Simulation summary

We ran HSE06 on PPbPt₅ [P4/mmm] and found that its volume is 16 Å3/atom. We ran r²SCAN on Hf₂N₅TiW₂ [Imm2] and found that its ΔH_f is -1.2 eV atom⁻¹. We ran vdW-DF2 on a neutral V_Si center (site 3 of 7) in GeNi₇PdSi₇ [Pm] (32-atom cell) and found that its density of states N(E) averaged over approximately E_F ± 0.4 eV is 0.313 states/eV per atom. When the (101) IrNb surface [P4/mmm] (4.6 Å film) is calculated with MS-B86bl (remark: doubtful: the cells may differ in a second way, such as a distortion that only some of them made, so their differences needn't come from the stated change), the work function φ is 4.1 eV.